adsorbed layer of CO on Al-terminated Ni2Al3(10-11), supercell area of 1.21 nm² | rev-vdW-DF2 (remark: not checked against measurements) | mean adsorption energy per adsorbate (negative if bound) (0.8 per nm²): -1.40 eV | mean adsorption energy per adsorbate (negative if bound) (4.1 per nm²): -1.12 eV | mean adsorption energy per adsorbate (negative if bound) (5.8 per nm²): -1.06 eV | mean adsorption energy per adsorbate (negative if bound) (9.9 per nm²): -0.84 eV | mean adsorption energy per adsorbate (negative if bound) (12.4 per nm²): -0.75 eV
rhodium (100) surface with adsorbed CH3, supercell area of 1.16 nm² | rev-vdW-DF2 | mean adsorption energy per adsorbate (negative if bound) (0.9 per nm²): -2.21 eV | mean adsorption energy per adsorbate (negative if bound) (3.4 per nm²): -2.20 eV | mean adsorption energy per adsorbate (negative if bound) (5.2 per nm²): -2.17 eV | mean adsorption energy per adsorbate (negative if bound) (6.9 per nm²): -2.17 eV | mean adsorption energy per adsorbate (negative if bound) (8.6 per nm²): -2.05 eV | mean adsorption energy per adsorbate (negative if bound) (10.3 per nm²): -1.88 eV